r2SCAN gives HfZrTiN (#8) (1 + 1 superlattice) a ΔHf of -1.03 eV per atom.
HSE06 predicts that RbKCu2C4 (P-4m2) (1 + 1 superlattice) has a ΔHf of 0.23 eV per atom.
TM predicts that TaAlSi (#31) (2 + 2 superlattice) (remark: doubtful: it includes the strain energy of another functional's geometry) has a ΔHf of -0.32 eV per atom.
PET-OMat-S (machine-learned potential) predicts that TaMoN (P4/nmm) has a ΔHf of -0.78 eV per atom.
PET-OMat-S (machine-learned potential) predicts that ZrVPt₄Ga₂ (#164) (2 + 2 superlattice) has a ΔHf of -0.70 eV per atom.
PBEsol predicts that HfMn₂P₂ (#139) has a ΔHf of -0.92 eV per atom.
HSE06 predicts that AuAlZn (P4/nmm) (1 + 1 superlattice) (remark: doubtful: it includes the strain energy of another functional's geometry) has a ΔHf of -0.28 eV per atom.
TM predicts that Y₄CdPdAg₂ (#123) (1 + 1 superlattice) (remark: doubtful: it includes the strain energy of another functional's geometry) has a ΔHf of -0.40 eV per atom.
SevenNet-l3i5 (machine-learned potential) predicts that YGa₂Sb (#123) has a ΔHf of -0.49 eV per atom.
PBEsol predicts that MgZnC (#166) (2 + 2 superlattice) has a ΔHf of 0.44 eV per atom.
r2SCAN predicts that Mg₄Co₂Zn₃Cd₃ (#166) (1 + 1 superlattice) (remark: doubtful) has a ΔHf of 0.02 eV per atom.
r2SCAN gives Mg₄RhAu₂Ag (#166) a ΔHf of -0.50 eV per atom.
r2SCAN predicts that ZrTiTaVN₂ (#25) (1 + 1 superlattice) has a ΔHf of -1.29 eV per atom.
PBEsol gives Au₂In₂Bi (#164) a ΔHf of -0.12 eV per atom.
PBEsol gives Cr4Fe2AlGa (Pmmm) (1 + 1 superlattice) a ΔHf of -0.11 eV per atom.
rMS-RPBEl predicts that NbNiPt (#59) (2 + 2 superlattice) (remark: doubtful: it includes the strain energy of another functional's geometry) has a ΔHf of -0.51 eV per atom.
MACE-MPA-0 (machine-learned potential) gives AuRhS₂ (#13) a ΔHf of -0.30 eV per atom.
PET-MAD-S 1.6+D3(BJ) (machine-learned potential) gives Ac₂H₂ClFI₂ (#160) (1 + 1 superlattice) a ΔHf of -2.12 eV per atom.
PET-OMat-S (machine-learned potential) predicts that Ta₄Al₃Si₃ (#10) (1 + 1 superlattice) has a ΔHf of -0.26 eV per atom.
r2SCAN+rVV10 predicts that MoCo₄Pt (#216) (remark: doubtful: it includes the strain energy of another functional's geometry) has a ΔHf of -0.02 eV per atom.
HSE06 predicts that Sc₄Ru₂LiCu (#129) (2 + 2 superlattice) has a ΔHf of -0.48 eV per atom.
PBEsol predicts that Ca₄Cu₃Ag₃Ga₂ (#166) (1 + 1 superlattice) has a ΔHf of -0.27 eV per atom.
HSE06 gives Sr₂OTe (#129) (remark: doubtful: two programs disagree under PBEsol) a ΔHf of -2.37 eV per atom.
AM05 predicts that YTaN₂ (#194) (remark: doubtful: it includes the strain energy of another functional's geometry) has a ΔHf of -1.75 eV per atom.